First-principles data

compound & case & functional & remark & result \\
\hline
Mg-Zr co-doped wurtzite AlN with 25% Mg and 25% Zr on the cation sites & 0 GPa, one Al24Mg12Zr12N48 quasirandom supercell, lowest of the unconstrained ferroelectric switching paths found, 48 formula units & r²SCAN+rVV10 & - & average volume per cation in the transition-state structure 23.10 Å3; c/a at the transition state 1.273; calculated E_gap (at the transition state) 1.31 eV \\
orthorhombic Pca2_1 Hf0.5Zr0.5O2 with La and Ti on 6.25% and 3.12% of the cation sites and compensating V_O on 1.56% of the O sites & stress-free, single Zr15Hf14La2TiO63 special quasirandom structure, collective polarization reversal through the nonpolar tetragonal intermediate & r²SCAN+rVV10 & - & average volume per cation in the transition-state structure 34.20 Å3; calculated E_gap (at the transition state) 3.53 eV \\
polar orthorhombic (Pca21) HfO2 with Se on 6.25% of the anion sites & stress-free, Hf32O60Se4 cell, uniform polarization reversal through the tetragonal structure & r²SCAN+rVV10 & the tetragonal structure is no minimum here, so the path may pass by others & average volume per cation in the transition-state structure 36.49 Å3; calculated E_gap (at the transition state) 2.59 eV \\
w-AlN:B with B at 25% of cation sites, located in every other (0001) cation plane & no applied stress, Al36B12N48 supercell, polarization reversed uniformly by way of the layered hexagonal phase & r²SCAN+rVV10 & - & average volume per cation in the transition-state structure 18.52 Å3; c/a at the transition state 1.304; calculated E_gap (at the transition state) 2.97 eV \\
polar orthorhombic ZrO2 (space group 29) with cation-site Ba at 3.12% and compensating O vacancies on 1.56% of the O sublattice & unstressed, one Zr31BaO63 SQS, uniform polarization inversion, SA-type oxygen displacement across the cation planes, Pbcm structure on the path & r²SCAN+rVV10 & - & average volume per cation in the transition-state structure 33.46 Å3; calculated E_gap (at the transition state) 3.91 eV \\
wurtzite GaN with Ca on 25% of the cation sites and Si on 25% of the cation sites & stress-free, one quasi-random Ga24Ca12Si12N48 cell, lowest unconstrained path found for polarization reversal in 48 formula units & r²SCAN+rVV10 & - & average volume per cation in the transition-state structure 24.46 Å3; c/a at the transition state 1.585; calculated E_gap (at the transition state) 1.43 eV \\
B3-type GaN with B at 4.17% cation-site occupancy & stress-free, Ga46B2N48 SQS supercell, one configuration & r²SCAN+rVV10 & - & crystal volume per cation-sublattice site 22.07 Å3 \\
polar orthorhombic Hf0.5Zr0.5O2 (space group 29) with a cation-site Ge fraction of 6.25% & (111) film under +2% biaxial strain, one quasirandom Hf15Zr15Ge2O64 supercell, lowest of the unconstrained polarization-reversal paths found, 32 f.u. reversed & r²SCAN+rVV10 & - & average volume per cation in the transition-state structure 33.97 Å3; calculated E_gap (at the transition state) 4.57 eV \\
w-GaN:La with La at 8.33% of cation sites & (0001) film with εxx = εyy = -3% in the film plane, one Ga44La4N48 SQS supercell, all dipoles reversed together via the layered hexagonal structure & r²SCAN+rVV10 & - & average volume per cation in the transition-state structure 25.80 Å3; c/a at the transition state 1.905; calculated E_gap (at the transition state) 1.41 eV \\
h-BN-like bulk AlN (layers kept flat) with 33.3 cat.% Sc filling consecutive basal planes one at a time & unstrained Al32Sc16N48 supercell & r²SCAN+rVV10 & - & crystal volume per cation-sublattice site 21.92 Å3; c-to-a ratio 1.217 \\
polar orthorhombic (Pca21) Hf0.5Zr0.5O2 with Ca on 3.12% of the cation sites and compensating vacancies on 1.56% of the O sites & stress-free, one quasi-random Zr16Hf15CaO63 cell, uniform polarization reversal with oxygen crossing the cation planes, through Pbcm & r²SCAN+rVV10 & - & average volume per cation in the transition-state structure 32.90 Å3; calculated E_gap (at the transition state) 3.76 eV \\
w-GaN:Sc with Sc at 50% of cation sites, located in every other (0001) cation plane & zero stress, Ga24Sc24N48 supercell, lowest-energy unconstrained polarization switching path found for 48 formula units & r²SCAN+rVV10 & - & average volume per cation in the transition-state structure 26.00 Å3; c/a at the transition state 1.568; calculated E_gap (at the transition state) 2.29 eV \\
GaN in the flat-layer P6_3/mmc-type hexagonal structure (planarity imposed), with Sr on 12.5% and Ti on 12.5% of cation sites & stress-free, Ga36Sr6Ti6N48 SQS supercell, one configuration & r²SCAN+rVV10 & - & crystal volume per cation-sublattice site 24.21 Å3; c-to-a ratio 1.371 \\
cation-codoped polar orthorhombic HfO2 containing Lu (6.25% of cation sites) and Ta (6.25% of cation sites) & stress-free, single Hf28Lu2Ta2O64 special quasirandom structure, collective polarization reversal through the nonpolar tetragonal intermediate & r²SCAN+rVV10 & - & average volume per cation in the transition-state structure 33.37 Å3; calculated E_gap (at the transition state) 4.32 eV \\
cation-codoped polar orthorhombic ZrO2 containing Al (6.25% of cation sites) and Ta (6.25% of cation sites) & (001) epitaxial film, -2% biaxial strain, alloy modeled by one Zr28Al2Ta2O64 SQS & r²SCAN+rVV10 & - & crystal volume per cation-sublattice site 32.54 Å3; average anion off-centring along the polar direction, relative to the fluorite sites 0.279 Å; half the trace of the in-plane stress tensor (tensile positive) -8.9 GPa \\
polar orthorhombic (Pca21) ZrO2 with Sc on 6.25% of the cation sites and compensating vacancies on 1.56% of the O sites & (111) film at -2% biaxial strain, one quasi-random Zr30Sc2O63 cell, uniform polarization reversal with the polar and spacer layers swapping roles & r²SCAN+rVV10 & - & average volume per cation in the transition-state structure 33.32 Å3; calculated E_gap (at the transition state) 4.13 eV \\
polar orthorhombic HfO2 (space group 29) with cation-site Sr at 3.12% and compensating O vacancies on 1.56% of the O sublattice & (001) epitaxial film, -1% biaxial strain, alloy modeled by one Hf31SrO63 SQS & r²SCAN+rVV10 & - & crystal volume per cation-sublattice site 32.90 Å3; average anion off-centring along the polar direction, relative to the fluorite sites 0.290 Å; half the trace of the in-plane stress tensor (tensile positive) -4.8 GPa \\
polar orthorhombic ZrO2 (space group 29) with cation-site Sb at 12.5% and compensating O vacancies on 3.12% of the O sublattice & stress-free, single Zr28Sb4O62 special quasirandom structure, collective polarization reversal through the nonpolar tetragonal intermediate & r²SCAN+rVV10 & - & average volume per cation in the transition-state structure 34.65 Å3; calculated E_gap (at the transition state) 2.57 eV \\
polar orthorhombic (Pca21) HfO2 & (001) film at -1% biaxial strain, lowest unconstrained path found for polarization reversal in 32 formula units & r²SCAN+rVV10 & - & average volume per cation in the transition-state structure 32.74 Å3; calculated E_gap (at the transition state) 5.06 eV \\
HfO2:Ce in the polar orthorhombic phase at 6.25% cation substitution, the dopants filling adjacent (010) cation planes in turn & stress-free Hf30Ce2O64 supercell, uniform ferroelectric switching through the tetragonal phase & r²SCAN+rVV10 & - & average volume per cation in the transition-state structure 33.61 Å3; calculated E_gap (at the transition state) 2.71 eV \\
6.25 cat% Sr-doped polar orthorhombic HfO2 (Pca21) with charge-compensating vacancies on 3.12% of the oxygen sites and dopants sequentially filling neighboring cation layers perpendicular to the c axis & unstrained Hf30Sr2O62 supercell & r²SCAN+rVV10 & - & crystal volume per cation-sublattice site 33.62 Å3; average anion off-centring along the polar direction, relative to the fluorite sites 0.255 Å \\
w-ZnO:Ca with Ca at 25% of cation sites & (0001) epitaxial film, -3% biaxial strain, alloy modeled by one Zn36Ca12O48 SQS & r²SCAN+rVV10 & - & crystal volume per cation-sublattice site 25.08 Å3; c-to-a ratio 1.658; average internal parameter u 0.3739; half the trace of the in-plane stress tensor (tensile positive) -4.2 GPa \\
w-GaN:B with B at 8.33% of cation sites & (0001) film with εxx = εyy = 0% in the film plane, one Ga44B4N48 SQS supercell, all dipoles reversed together via the layered hexagonal structure & r²SCAN+rVV10 & - & average volume per cation in the transition-state structure 21.94 Å3; c/a at the transition state 1.660; calculated E_gap (at the transition state) 2.67 eV \\
w-ZnO:Mg with Mg at 16.7% of cation sites & (0001) film under +1% biaxial strain, one quasirandom Zn40Mg8O48 supercell, lowest of the unconstrained polarization-reversal paths found, 48 f.u. reversed & r²SCAN+rVV10 & - & average volume per cation in the transition-state structure 23.90 Å3; c/a at the transition state 1.587; calculated E_gap (at the transition state) 1.63 eV \\